r²SCAN run on Nd3ReO7 (Cmcm, orthorhombic) finished: mean Bader effective charge QB of Nd = 2.22 e, mean Bader effective charge QB of Re = 2.55 e, mean Bader effective charge QB of O = -1.32 e
r2SCAN shifted to the HSE06 gap run on HgMnPoO6 (P312, trigonal) finished: n⊥c (λ = 589 nm) = 2.97, refractive index nc at 589 nm = 2.68
r²SCAN run on Mg2HF3 (Amm2, orthorhombic) finished: H-site Vzz = -0.53 ×10²¹ V/m², η of the EFG at H = 0.69, size of the H NMR quadrupolar coupling CQ = 0.037 MHz, highest H NQR frequency = 0.034 MHz
r²SCAN run on WPd12In3 (P4/mmm, tetragonal) finished: DOS at the Fermi level (SOC included) = 0.39 per eV per atom